| crystal | space group | case | theory | remark | result |
|---|---|---|---|---|---|
| Ni6GeSi2 | P-6, no. 174 | in the Pd6GeSi2 lattice | HISS+SOC | - | DOS near E_F (about ±0.2 eV) 0.240 states/eV per atom |
| Sn2GeSiO8 | C2/m, no. 12 | - | AM05 | - | calculated bandgap 1.6 eV |
| ordered Hf0.5Zr0.5Mn2 | F-43m, no. 216 | uniaxial ε_[110] = +1%, ε_⊥ = 0 | AM05 | - | DOS near E_F (about ±0.2 eV) 1.099 states/eV per atom; spin polarization near the Fermi level 38.00 %; maximum atom-resolved spin moment 0.859 μB |
| GaAlTe2Se | Cmc21, no. 36 | - | r2SCAN+D3(BJ) | - | highest Gamma-point phonon wavenumber of the calculated cell 299.2 1/cm; ΔH_mix relative to GaAlSe3 (Cmc21) and GaAlTe3 (Cmc21) 10.99 meV per atom |
| Hg4ZnS4Te | Imm2, no. 44 | - | r²SCAN | - | length of lattice vector a 4.194 Å; unit-cell parameter b 4.198 Å; unit cell dimension c 29.86 Å; density ρ 7.097 g/cm³; avg. NN distance r_NN 2.540 Å |
| CuGa3As2Se2 | P-4m2, no. 115 | - | r²SCAN | without LO-TO splitting | maximum zone-center phonon frequency (no LO-TO splitting) 277 1/cm |
| Mn5Ga | Cmmm, no. 65 | - | optB88-vdW | - | DOS near E_F (about ±0.2 eV) 1.036 states/eV per atom; spin polarization near the Fermi level 36.73 %; maximum atom-resolved spin moment 2.566 μB |
| Au2InAlS2Se2 | P1, no. 1 | - | r²SCAN | - | ΔE_f -0.6 eV per atom |
| Zr2Ag3 | P4/nmm, no. 129 | biaxially strained by -1% in the (100) plane | PBEsol | - | DOS near E_F (about ±0.2 eV) 0.620 states/eV per atom; E_strained − E_unstrained 0.874 meV per atom; avg. in-plane stress (+ = tension) -0.763 GPa |
| CoSn2 | I4/mcm, no. 140 | - | r2SCAN+SOC | - | DOS near E_F (about ±0.2 eV) 0.449 states/eV per atom |
| Ca3Sb2 | P-3m1 | - | PBEsol | - | density ρ 3.795 g/cm³; avg. NN distance r_NN 3.141 Å; length of lattice vector a 5.217 Å; unit cell dimension c 6.753 Å; average first-shell bond length around the Ca site 3.343 Å |
| InGaAl2N4 | P-42m, no. 111 | - | LDA | - | atomic volume 12 Å3/atom |
| Ti2ZrVGe2 | P-4m2, no. 115 | biaxially strained by -0.5% in the (001) plane | LDA | - | atomic volume 16 Å3/atom |
| Rb2ZrCl6 | R-3, no. 148 | - | rVV10 | - | lowest q = 0 optical phonon frequency ν_opt (minus sign if imaginary) 18.45 1/cm |
| ordered In0.25Ga0.75Sb | Pm, no. 6 | - | HSE06 | - | ΔE_f -0.2 eV per atom |
| MgIn2SeS3 | P1, no. 1 | - | WC | - | calculated E_g (direct) 1.647 eV |